* Tl4CePu3S8 (R-3m): r2SCAN+rVV10 computed band gap 0.3 eV